DFT results

r2SCAN+rVV10 predicts that the reaction Si-CH3 + H2O → Si-OH + CH4 of one molecule with one Si-CH3 bond in porous low-k organosilicate glass (SiCOH) with two methyl groups per three Si atoms (simulated as Si₂₇C₁₈O₄₅H₅₄) (one reaction site chosen for a low transition state (1.83 Å bond, attacked Si with 3 O and 1 C nearest neighbors, leaving C with 3 H and 1 Si at 110°, 110° and 112° to the bond), evaluated in the pre-reaction complex) (remark: the glass is a bond-switching model) has a net atomic charge on the attacked Si (Bader) of 3.15 e, a q_Bader(leaving C) of -0.78 e, a q_Bader(O of the molecule) of -1.25 e and an AIM charge on the hydrogen atom being transferred of 0.60 e.